{"formula": "HgZn4SeS3Te", "sg": "Pm", "xc": "PBE0", "calculated band gap Eg [eV]": 0.55}
{"formula": "Ti₄CO", "sg": "I4₁md", "xc": "HISS", "calculated band gap Eg [eV]": 0.00}
{"formula": "ZrMoSe₄", "sg": "Cm", "case": "nanosheet, 2L", "xc": "r2SCAN", "calculated band gap Eg [eV]": 0.27}
{"formula": "Sn₂Ge₈Se₅STe₄", "sg": "Amm2", "xc": "HSE06", "calculated band gap Eg [eV]": 0.62}
{"formula": "PdSe₆I₂", "sg": "P-1", "case": "nanosheet, 1 layer thick", "xc": "HSE06+D3", "calculated band gap Eg [eV]": 2.23}
{"formula": "Ni8P", "sg": "I4/mmm", "xc": "HSE06", "calculated band gap Eg [eV]": 0.00}
{"formula": "Sc2Zr3Co2", "sg": "P-1", "xc": "HSE06", "calculated band gap Eg [eV]": 0.00}
{"formula": "Cu2HPS4", "sg": "P1", "xc": "HSE06", "calculated band gap Eg [eV]": 2.50}
{"formula": "HfZrTi₂Se₈", "sg": "C2/m", "xc": "r2SCAN+rVV10", "remark": "doubtful: the gap is so narrow that the bands may be crossed or inverted", "calculated band gap Eg [eV]": 0.04}
{"formula": "gray arsenic", "case": "nanosheet, 2L", "xc": "HSE06+D3(BJ)", "calculated band gap Eg [eV]": 1.50, "expt.": "bulk As (grey amorphous): band gap 1.2 eV (300 K)"}
{"formula": "Fe4Co", "sg": "P-3m1", "case": "(0001) surface, 19.2 Å film", "xc": "HSE06", "calculated band gap Eg [eV]": 0.00}
{"formula": "Zr3N4", "sg": "R-3m", "case": "(11-20) surface, 3.4 Å film", "xc": "HSE06", "calculated band gap Eg [eV]": 2.14, "expt.": "bulk Zr3N4 (phase not stated): band gap 2.2 eV (approximate value)"}
{"formula": "KYO₂", "sg": "P6₃/mmc", "xc": "HSE06", "calculated band gap Eg [eV]": 5.71}
{"formula": "RbCuCl3", "sg": "I4/mmm", "case": "(100) surface, 6.8 Å film", "xc": "HISS", "calculated band gap Eg [eV]": 1.07}
{"formula": "LaNi₄Zn₂", "sg": "I4/mmm", "case": "(100) slab, slab thickness = 9.3 Å", "xc": "HSE06", "calculated band gap Eg [eV]": 0.00}
{"formula": "Sc₈In₂AlGa", "sg": "Imm2", "xc": "r2SCAN", "calculated band gap Eg [eV]": 0.00}